DFT results

| crystal | symmetry | system | method | remark | result |
|---|---|---|---|---|---|
| Cl loss from SiClI* to give SiI* and Cl* on the Si-terminated (210) facet of TiSi (axis convention b < c < a) | - | - | r2SCAN+rVV10//rev-vdW-DF2 | the same calculation in rev-vdW-DF2 missed its lab check | activation barrier from the adsorbed reactant 0.26 eV |
| free-standing α-Al2O3(10-10) slab (corundum, R-3c) with 6 cation layers | - | orientation given in the axes of a 4.8 × 4.8 × 13.0 Å cell, both faces clean | one-shot HSE06 on r2SCAN+rVV10 orbitals and geometries | not checked against measurements; the k-mesh can miss a band edge | ionisation energy (mean of both faces) 7.74 eV; electron affinity (mean of both faces) 2.75 eV; calculated band gap (counting any surface states) 5.0 eV |
| Cu2O(100) with a bridging OH density of 5.6 nm⁻², as a model of the native oxide on Cu | - | reaction O-[C4H12NSi]* + Ru(EtCp)2 → O-Ru(EtCp)* + [C4H12NSi]EtCp (Ru(EtCp)2 = bis(ethylcyclopentadienyl)ruthenium) at a full inhibitor layer of bis(dimethylamino)dimethylsilane (bound by SiMe2(NMe2)2 + H* → SiC4H12N* + C2H7N; 1.4 per nm²), less one molecule per cell,, 1.43 nm² supercell, gas pressure 10 Pa | transition-state theory on HSE06-D3(BJ)//r2SCAN+rVV10 | not checked against measurements; from a constrained structure, not a true saddle; with estimated vibrations | log10 of the rate constant of the reaction from the adsorbed state in s⁻¹ (250 °C) -35.6 |
| V_O + 1H defect complex in a-InGaZnO4 (270 K/ps quench) | - | mean over 3 sites with 2 In + 1 Ga + 1 Zn around the site, Fermi level at the conduction band minimum, against ½O2 and ½H2 | DFT-HSE06 | a learned potential made the glass; not checked against measurements; some of its traps are shallow in r2SCAN, and may ionise in a larger cell | formation energy (charge -1) 4.64 eV |
| diamond cubic Si | Fd-3m | vacancy paired with As at a substitutional site, charge 0, spin 1/2, about Cs symmetry, nucleus: Si with 3 Si at 2.34 Å, with the most spin | PBEsol on HSE06 geometries | the isotropic part lacks core polarization | isotropic ²⁹Si hyperfine coupling a -241 MHz; axial ²⁹Si hyperfine coupling b (A∥ = a + 2b) -42.4 MHz |
| OH/H2O-terminated GaN(0001) (3:1 ratio, one ligand on every top Ga) | - | etch step *Ga + *OH + HCl(g) → *Ga-Cl + H2O(g) (HCl turning OH into H2O), 1.05 nm^2 surface supercell | HSE06-D3(BJ)//r2SCAN+rVV10 | not checked against measurements; a better way to the gas may need less; other bonds change too; the polar slab has an unscreened field; the surface is metastable, as it has a lower form | desorption energy of the gaseous product 0.39 eV |
| a-In-Zn-O (cation ratio In:Zn = 1:1) | - | O atom (bonded to 1 In and 3 Zn; 2.89 Å from the defect) at an O vacancy (charge +2; the missing O was bonded to 1 In and 3 Zn; nearest metals Zn at 2.3 Å, Zn at 2.3 Å, Zn at 2.5 Å, In at 2.5 Å and Zn at 3.0 Å) | DFT-r2SCAN | not checked against measurements; a learned potential made the glass; without the cell's charged background, about 0.2 eV higher per unit of positive charge; with the core hole its sign may differ | initial-state O 1s binding-energy shift (relative to its element's mean in the defect-free film) 0.32 eV; initial-state O 1s binding-energy shift (relative to the same atom without the defect) 0.39 eV |
| wurtzite-type GaN with calcium substituted on 12.5% and zirconium on 12.5% of the cation sites | - | zero external stress, single Ga36Ca6Zr6N48 SQS cell, lowest-lying free (unconstrained) switching path found, 48-f.u. cell | DFT-r2SCAN | not checked against measurements | switching barrier 71.9 meV per formula unit |
| Si4O5N2 on Si(001) | - | Si dangling bond (backed by three Si, a model of the Pb1 centre) near the interface, 1.0 Å into the Si from interface 2, total charge 0, reaction: Si• + H2O → Si-OH + H | RPBE | one path at one site in one model; the bonds that change differ from those named; the released atom ends up bonded, not free; not checked against measurements | energy of the transition state relative to the neutral dangling bond alone and H2O in the gas 1.68 eV; energy of the final state relative to the neutral dangling bond alone and H2O in the gas 1.29 eV |
| monoclinic HfO2 | P2_1/c | substitutional S on the O site, 3-fold Hf-coordinated O site, mean distance 2.08 Å, total magnetic moment 1 μB for q = +1 and 0 μB for q = 0 | HSE06 + one-dimensional multiphonon theory | it has rearranged away from the named sites; one charge is never the lowest (negative U); the host also self-traps holes; depends on where the coupling is taken; such values missed their lab check badly, and real capture can be far faster | direct multiphonon capture cross-section at 300 K (hole capture at charge 0) 1e-15 cm²; direct multiphonon capture cross-section at 150 K (hole capture at charge 0) 1e-15 cm²; direct multiphonon capture cross-section at 450 K (hole capture at charge 0) 1.2e-15 cm²; direct multiphonon capture coefficient at 300 K (hole capture at charge 0) 6.8e-09 cm³/s; activation energy of the capture cross-section near 300 K (hole capture at charge 0) 0.01 eV |
| amorphous Ga2O3 | - | Ga atom (neighbours O at 1.88, 1.91, 1.93 and 2.09 Å; H at 1.69 Å; nearest metal Ga at 2.84 Å; 1.69 Å from the defect) at an O vacancy holding one H (charge 0; as H on metal; the missing O was bonded to 3 Ga; nearest metals Ga at 1.6 Å, Ga at 1.8 Å, Ga at 2.0 Å, Ga at 3.2 Å and Ga at 3.4 Å) | DFT-r2SCAN | a learned potential made the glass; this form is never the stable one in HSE06 | net s spin on the atom (in its PAW sphere) 0.052 electrons; net p spin on the atom (in its PAW sphere) 0.050 electrons; net d spin on the atom (in its PAW sphere) 0.010 electrons |
| bulk InP (F-43m) in which 3.12% of the phosphorus sites are occupied by selenium (impurity density 6.1×10²⁰ cm⁻³) | - | periodically repeated neutral impurity, at the pure host's r2SCAN+rVV10 lattice constants, SOC not included | HSE06 on r2SCAN geometries | not checked against measurements | Fermi level above the conduction band edge (undoped host with as many electrons in rigid bands) 0.979 eV; density of states at the Fermi level (undoped host with as many electrons in rigid bands) 3.7e+21 per eV per cm³ |
| uncovered (110) face of molybdenum | - | surface Mo atom (bonded to 10 Mo, and to Cl of the adsorbate; level with the adsorbate-free surface's top heavy atom; one of 5 alike) beside the adsorbed product of the step TiCl4 → TiCl3* + Cl*, coverage 0.89 × 10¹⁴ cm⁻² | r2SCAN ΔSCF on r2SCAN+rVV10 geometries | its lab check passed, but had no case like this; the product may have lower forms | core-level Mo 3d5/2 binding energy (from the Fermi level, calibrated to one measured line) 227.74 eV; core-level Mo 3d5/2 binding-energy shift (relative to the substrate's own line) -0.15 eV; initial-state part of the Mo 3d5/2 shift (relative to the substrate's own line) -0.01 eV; final-state (screening) part of the Mo 3d5/2 shift (relative to the substrate's own line) -0.14 eV |
| tetragonal Pt2Si | I4/mmm | (001) facet, outer planes as cut: Pt2/Si/Pt2/Si at depths of 0.0/1.5/3.0/4.5 Å, axes: 4.0 × 4.0 × 6.0 Å | rev-vdW-DF2 | not checked against measurements | surface energy (at mid-range chemical potentials) 2.0 J/m2; surface energy (Si-poor limit) 1.6 J/m2; surface energy (Si-rich limit) 2.4 J/m2 |
| amorphous In-Ga oxide (In:Ga = 1:1) | - | O vacancy (charge +1; the missing O was bonded to 3 In and 1 Ga; nearest metals Ga at 2.1 Å, In at 2.1 Å, In at 2.3 Å, In at 2.5 Å and Ga at 3.3 Å) | DFT-HSE06 | not checked against measurements; a learned potential made the glass | energy relative to the mean of the two neighbouring charge states (positive if this form is never stable) 1.04 eV |
| uncovered (111) face of copper | - | band of the in-plane vibration of H bonded to three Cu (the lower in wavenumber of 2 such; one mode per cell) at the reacting site after the step aniline → NHPh* + H* (aniline dissociates at a bond to H), supercell cross-section 0.9 nm² | r2SCAN+rVV10 | not checked against measurements; the product may have lower forms | infrared intensity (per cell, field normal to the surface) 0.0 km/mol |
| amorphous In-Ga-Zn oxide (In:Ga:Zn = 2:1:3) | - | Zn atom (bonded to 5 O; 2.94 Å from the defect) at interstitial H (charge +1; as a hydroxyl; nearest metals Zn at 2.5 Å, In at 2.7 Å, In at 2.7 Å, In at 2.7 Å and Zn at 2.9 Å) | HSE06 on r2SCAN geometries | such values missed their lab check; a learned potential made the glass; includes a lasting rearrangement of the glass | quadrupole coupling C_Q of ⁶⁷Zn 14.0 MHz |
| gas-phase dissociative electron attachment e⁻ + Cu(acac)(PF3) → Cu(acac) + PF3⁻ | - | acac: acetylacetonato | r2SCAN-D4//ωB97X-D3(BJ) | not checked against measurements | thermochemical threshold energy at 0 K 1.99 eV |
| gas-phase dissociative ionization e⁻ + IrCp(C2Me2) → IrCp⁺ + MeC≡CMe + 2 e⁻ | - | C2Me2: 2-butyne | r2SCAN-D4//ωB97X-D3(BJ) | not checked against measurements | thermochemical threshold energy at 0 K 11.07 eV |
| (2×4) mixed-dimer phase of the bare GaP(001) surface | - | reaction PH3(g) → PH2* + H* (dissociative adsorption; PH2 goes to the Ga atom and H to the P atom) at the two atoms of one dimer (bare Ga and bare P), periodic surface cell, 2.36 nm² | r2SCAN+rVV10 | - | zero-point correction to the activation barrier (from the adsorbed state) -0.11 eV; zero-point correction to the transition-state energy (relative to the separated reactants) -0.04 eV; zero-point correction to the adsorption energy before reaction 0.08 eV; zero-point correction to the reaction energy (from the separated reactants to the product) 0.04 eV |
| gas-phase abstraction Co(tmeda)Cl2 + SiH3 → Co(tmeda)Cl + SiH3Cl | - | tmeda: tetramethylethylenediamine | ωB97M-V//ωB97X-D3(BJ) | this method missed its lab check on transition metals' reaction enthalpies | reaction enthalpy at 298 K -51.9 kJ/mol; Gibbs energy of reaction at 100 °C and 1 bar -56.5 kJ/mol; Gibbs energy of reaction at 200 °C and 1 bar -57.4 kJ/mol; Gibbs energy of reaction at 300 °C and 1 bar -58.2 kJ/mol; Gibbs energy of reaction at 400 °C and 1 bar -58.8 kJ/mol |
| bare Ru(0001) | - | reaction MoCl5 → MoCl4* + Cl* at a full inhibitor layer of 3-hexyne (bound by hexyne → C6H9* + ½ H2; 3.2 per nm²), less one molecule per cell,, 1.57 nm² cell | rev-vdW-DF2//r2SCAN+rVV10 | not checked against measurements; an unconfirmed saddle | transition-state energy (relative to the separated reactants) -1.65 eV; shift of the transition-state energy by the inhibitor (inhibited less uninhibited surface, each at its best site) 3.43 eV |
| ferroelectric LiNbO3 | - | Cl interstitial, at the chemical-potential limit giving the lowest formation energy, Δμ(Cl) = -1.2 eV (elemental reference) | r2SCAN with HSE06 band edges | a lower state may be missing; not checked against measurements | formation energy with Fermi level at valence band top (charge +2) 0.55 eV; formation energy with Fermi level at valence band top (charge 0) 5.68 eV; formation energy with Fermi level at valence band top (charge -1) 7.93 eV |
| 4H-SiC | P63mc | Co on Si's site, 4H polytype, charge 0, spin 1/2, on the hexagonal site of Si, about Cs symmetry, nucleus: Si with 4 C at 1.88 to 1.89 Å, 3.12 Å from the atom with the most spin, mean of 3 alike | r2SCAN on HSE06 geometries | may be spin-contaminated | net spin on the atom (in its Voronoi cell) 0.015 electrons |
| niobium replacing one aluminum atom in the outermost layer of the (110) surface of IrAl terminated by aluminum and iridium | - | - | RPBE on rescaled rev-vdW-DF2 geometries | the same calculation in rev-vdW-DF2 missed its lab check on pure metals | substitution energy (Nb taken from solid Nb, Al returned to solid Al) 0.84 eV; segregation energy (from the like site 4.4 Å deep, negative if this site is favored) -0.70 eV |
| gas-phase reaction SnEt4 + HF → SnEt3F + C2H6 | - | - | transition-state theory on ωB97M(2)//PBE0-D3(BJ) | not checked against measurements; the barrier from the reactants' complex may be much higher | log10 of the rate per molecule in s⁻¹ under 100 Pa of the co-reactant (200 °C) -6.9; log10 of the rate per molecule in s⁻¹ under 100 Pa of the co-reactant (300 °C) -5.1; log10 of the rate per molecule in s⁻¹ under 100 Pa of the co-reactant (400 °C) -3.9 |
| cubic Ta | Im-3m | Al at a substitutional site | r2SCAN + defect scattering theory | - | residual resistivity in the dilute limit 5.53 μΩ cm per at.% |
| ZrO2:(Lu,Nb) in the polar Pca2₁ phase, on 3.12% and 3.12% of cation sites respectively | - | no applied stress, Zr30LuNbO64 quasirandom supercell (one configuration), homogeneous reversal via polar-spacer layer interchange | r2SCAN+rVV10 | not checked against measurements; the band's highest image may be no saddle; another path to the same state is lower | switching barrier 103.9 meV per formula unit |
| methylated amorphous SiO2 with 2.8 Si-CH3/nm² and 1.4 OH/nm² (model of SiOCH) | - | reaction O-H* + SiH2I2 → O-SiHI2* + H2, simulation cell cross-section 1.45 nm² | optB88-vdW//r2SCAN+rVV10 | r2SCAN+rVV10 missed its lab check on barriers; one patch of a glass that a learned potential made; the slab may have a lower form | activation barrier (from the adsorbed state) 1.59 eV; transition-state energy (relative to the separated reactants) 0.81 eV |
| Rh on Ti's site in amorphous Ti35Al15N50 | - | mean over sites | PBEsol on r2SCAN geometries | not checked against measurements; a learned potential made the glass; other atoms move most in some hops; some hops don't start from their lowest state; sites were chosen for an easy hop of the host's atom | barrier to hop into a neighbouring Ti vacancy 0.28 eV |
| wurtzite BeO | - | H interstitial, q = -1, w/o free-carrier scattering, directional avg. | HSE06 (partly with r2SCAN force constants) + T-matrix and Boltzmann transport | the same calculation in r2SCAN missed its lab check on dopants that give free carriers; the defect's scattering is probably a little low | lattice thermal conductivity at 300 K (1e17 defects/cm³) 382 W/(m K); lattice thermal conductivity at 300 K (1e18 defects/cm³) 378 W/(m K); lattice thermal conductivity at 300 K (1e19 defects/cm³) 343 W/(m K); lattice thermal conductivity at 300 K (1e20 defects/cm³) 208 W/(m K); lattice thermal conductivity at 300 K (1e21 defects/cm³) 83.8 W/(m K) |
| tetragonal (P42/nmc) HfO2 with Y on 6.25% of the cation sites and F on 3.12% of the anion sites | - | stress-free, one quasi-random Hf30Y2O62F2 cell | DFT-HSE06 | the same calculation in r2SCAN+rVV10 missed its lab check; the tetragonal cell is distorted, and is tetragonal only on average; the cell is held, and may deform if free | mean static permittivity (at fixed strain) 30.8; lowest principal static permittivity (at fixed strain) 19.4; middle principal static permittivity (at fixed strain) 32.8; highest principal static permittivity (at fixed strain) 40.2 |